Simulation summary

rev-vdW-DF2 gives the surface reaction NH(ads) → H(ads) + N(ads) on Co/Si-terminated CoSi(100) (remark: this method missed its lab check) an activation barrier from the adsorbed reactant of 1.41 eV. RPBE//rev-vdW-DF2 gives the reaction CH3CH(CH)NCHCNC(CH2)CH2* → CH3CH(C)NCHCNC(CH2)CH2* + H* on Ni(111) an activation barrier from the adsorbed reactant of 0.59 eV. RPBE//rev-vdW-DF2 predicts that the reaction MoO(EtCp)* → MoO* + (EtCp)* on Mo(110) (remark: the saddle has no imaginary mode on a rigid slab) has an activation barrier from the adsorbed reactant of 1.07 eV. RPBE//rev-vdW-DF2 predicts that the elementary step Pt(CH3)2(CO)2* → Pt(CH3)(CO)2* + CH3* on Si-terminated PtSi(011) (b < a < c setting) (remark: it probably has a faster way to split) has an activation barrier from the adsorbed reactant of 0.44 eV and an energy of the transition state relative to the gas-phase reactant of 0.24 eV. optB88-vdW//rev-vdW-DF2 gives *CH3C(C)O → *CH2C(C)O + *H over Ru(10-15) (remark: the same calculation in rev-vdW-DF2 missed its lab check) an activation barrier from the adsorbed reactant of 0.41 eV. RPBE//rev-vdW-DF2 predicts that the reaction Rh(C2H4)2(Cp)* → Rh(C2H4)2* + (Cp)* on Rh(111) (remark: the path may rise further; only an estimate, as no saddle converged; the reactant is unbound in this method, so this means little) has an activation barrier from the adsorbed reactant of 0.46 eV. r2SCAN+rVV10//rev-vdW-DF2 gives the reaction Al(CH3)2(Cp)* → Al(CH3)2* + (Cp)* on Al/Co-terminated CoAl(110) (remark: the same calculation in rev-vdW-DF2 missed its lab check; a lower path, on which other bonds change too, may exist; the slab's lower magnetic state isn't used; further bonds break past the saddle) an activation barrier from the adsorbed reactant of 0.20 eV and an energy of the transition state relative to the gas-phase reactant of -2.21 eV. r2SCAN+rVV10//rev-vdW-DF2 predicts that H atom transfer from adsorbed CH3CCH to the Si-terminated NiSi2(111) surface, leaving CH2CCH* (remark: the same calculation in rev-vdW-DF2 missed its lab check) has an activation barrier from the adsorbed reactant of 1.06 eV and an energy of the transition state relative to the gas-phase reactant of -0.95 eV. rev-vdW-DF2 predicts that the reaction Ti(CH3)2Cp2* → Ti(cyclo[CCHCHCHCH])(CH3)2(Cp)* + H* on Si-terminated TiSi(210) (axes b < c < a) (remark: this method missed its lab check) has an activation barrier from the adsorbed reactant of 1.21 eV and an energy of the transition state relative to the gas-phase reactant of 0.13 eV. r2SCAN+rVV10//rev-vdW-DF2 predicts that the transformation of surface-bound Ta(NH3)I2 into surface-bound Ta(NH2)(HI)I on the nitrogen-terminated (10-11) face of epsilon-TaN (remark: the same calculation in rev-vdW-DF2 missed its lab check; the barrier may be far too high, as the path may not begin at the reactant's lowest pose; only an estimate, as no saddle converged) has an activation barrier from the adsorbed reactant of 2.08 eV. RPBE//rev-vdW-DF2 gives the reaction CHCHC* → C2H2* + C* on Ni/Si-terminated NiSi(111) (remark: the surface itself rearranges; a much lower path may exist) an activation barrier from the adsorbed reactant of 1.80 eV. rev-vdW-DF2 predicts that the bond-breaking step that turns adsorbed CH3CH(CH3)O into adsorbed CH3C(CH3)O plus hydrogen adatom on N/Ti-terminated TiN(100) (remark: this method missed its lab check) has an activation barrier from the adsorbed reactant of 1.33 eV. r2SCAN+rVV10//rev-vdW-DF2 gives the surface reaction MoF2(a) → MoF(a) + F(a) on the Si termination of hexagonal MoSi2(10-11) (remark: the same calculation in rev-vdW-DF2 missed its lab check; the saddle has no imaginary mode on a rigid slab; the surface itself rearranges; the saddle is mainly another motion than the bond's breaking) an activation barrier from the adsorbed reactant of 0.57 eV. RPBE//rev-vdW-DF2 predicts that the reaction AlH(Cp)* → AlH* + (Cp)* on Al/Ir-terminated IrAl(110) (remark: only an estimate, as no saddle converged) has an activation barrier from the adsorbed reactant of 0.74 eV. r2SCAN+rVV10//rev-vdW-DF2 gives I atom transfer from adsorbed SiI3CH2CHCH2 to the Si-terminated CoSi2(111) surface, leaving SiI2CH2CHCH2* (remark: the same calculation in rev-vdW-DF2 missed its lab check) an activation barrier from the adsorbed reactant of 0.52 eV and an energy of the transition state relative to the gas-phase reactant of -0.72 eV. r2SCAN+rVV10//rev-vdW-DF2 predicts that the dissociation of adsorbed MoNF4 into adsorbed MoF4 and N on Mo/N-terminated β-Mo2N(001) (remark: the same calculation in rev-vdW-DF2 missed its lab check; may include the slab's own magnetism) has an activation barrier from the adsorbed reactant of 1.46 eV.